DFT results

At the PBEsol ΔSCF on r²SCAN geometries level, Al on Si's site next to P on C's site in 4H-SiC (P63mc) (4H polytype, charge 0, on the C site with 4 Si at 1.89 Å and the Si site with 4 C at 1.88 to 1.89 Å, atom: P with 3 Si at 2.13 Å and 1 Al at 2.23 Å, part of the defect) (remark: such values missed their lab check, which had only other elements) shows a P 2p core-level shift with respect to P_Si in the +1 charge state of -3.67 eV.

According to HSE06 ΔSCF on r²SCAN geometries, the (Sb(Si) + P(Ge)) complex in zinc-blende Si₀.₅Ge₀.₅ (F4̄3m) (an ordered alloy, charge 0, atom: P with 3 Si at 2.26 to 2.27 Å, part of the defect) (remark: such values missed their lab check, which had only other elements; one k-point can split like atoms by about 0.3 eV) has a P 2p core-level shift with respect to P_Ge in the +1 charge state of -1.75 eV.